Calculated properties

Formula, Space group, Method, Result
Sc2CuN, Cmcm, r2SCAN meta-GGA, "resistivity × MFP, worst axis 39.7 ×10⁻¹⁶ Ω m²"
GeIn3Sr4, "Pmm2, orthorhombic", r2SCAN meta-GGA, "resistivity × MFP, worst axis 421 ×10⁻¹⁶ Ω m²"
ScZnSn, P63/mmc, r2SCAN meta-GGA, "resistivity × MFP, worst axis 20.2 ×10⁻¹⁶ Ω m²"
Al3Hf2Ni, "P63/mmc, hexagonal", r2SCAN meta-GGA, "resistivity × MFP, worst axis 24.6 ×10⁻¹⁶ Ω m²; charge-current spin polarization P_j -7 %"
AuSe2Sn, "R-3m, rhombohedral", r2SCAN meta-GGA, "resistivity × MFP, worst axis 20.4 ×10⁻¹⁶ Ω m²"
Hf2NNiZn, "P4/nmm, tetragonal", r2SCAN meta-GGA, "resistivity × MFP, worst axis 135 ×10⁻¹⁶ Ω m²"
C3La2Mo2, "P21/c, monoclinic", r2SCAN meta-GGA, "resistivity × MFP, worst axis 42.9 ×10⁻¹⁶ Ω m²"
CrNb3Se6, "P6322, hexagonal", r2SCAN meta-GGA, "resistivity × MFP, worst axis 113 ×10⁻¹⁶ Ω m²; charge-current spin polarization P_j 47 %"
O8P2UYb, "C2, monoclinic", r²SCAN+U, "resistivity × MFP, worst axis 696 ×10⁻¹⁶ Ω m²"
Co5Cu, "Amm2, orthorhombic", r2SCAN meta-GGA, "resistivity × MFP, worst axis 10.7 ×10⁻¹⁶ Ω m²; charge-current spin polarization P_j 77 %"
Hf6RhSe2, "P-62m, hexagonal", r2SCAN meta-GGA, "resistivity × MFP, worst axis 72.5 ×10⁻¹⁶ Ω m²"
Ca3Sc3Te8Y, "R-3m, rhombohedral", r²SCAN+rVV10, "resistivity × MFP, worst axis 41.8 ×10⁻¹⁶ Ω m²"
AuGa3Pt4Y2, "P-4m2, tetragonal", r2SCAN meta-GGA, "resistivity × MFP, worst axis 21.0 ×10⁻¹⁶ Ω m²"
V2IrN, R3m, r2SCAN meta-GGA, "resistivity × MFP, worst axis 16.2 ×10⁻¹⁶ Ω m²"
BrPdSr2, "P21/m, monoclinic", r²SCAN+rVV10, "resistivity × MFP, worst axis 75.6 ×10⁻¹⁶ Ω m²"
AgAu10Sr, "Pmmm, orthorhombic", r2SCAN meta-GGA, "resistivity × MFP, worst axis 21.5 ×10⁻¹⁶ Ω m²"
Nb2Ir2Au, P4/mbm, r2SCAN meta-GGA, "resistivity × MFP, worst axis 14.3 ×10⁻¹⁶ Ω m²"
HfZrNiP, P21/m, r2SCAN meta-GGA, "resistivity × MFP, worst axis 47.6 ×10⁻¹⁶ Ω m²"
Ba2GaPd6Si, "C2/m, monoclinic", r2SCAN meta-GGA, "resistivity × MFP, worst axis 32.1 ×10⁻¹⁶ Ω m²"
DyPd2Si, "Pnma, orthorhombic", r2SCAN meta-GGA, "resistivity × MFP, worst axis 49.1 ×10⁻¹⁶ Ω m²"
La2Ni4Ge3Sb, P-4m2, r2SCAN meta-GGA, "resistivity × MFP, worst axis 25.8 ×10⁻¹⁶ Ω m²"
In3Ir2YZr2, "Amm2, orthorhombic", r2SCAN meta-GGA, "resistivity × MFP, worst axis 26.1 ×10⁻¹⁶ Ω m²"
Al12CrFe, "Amm2, orthorhombic", r2SCAN meta-GGA, "resistivity × MFP, worst axis 30.8 ×10⁻¹⁶ Ω m²; charge-current spin polarization P_j -8 %"
molybdenum hemicarbide, "Pnnm, orthorhombic", r2SCAN meta-GGA, "resistivity × MFP, worst axis 10.1 ×10⁻¹⁶ Ω m²"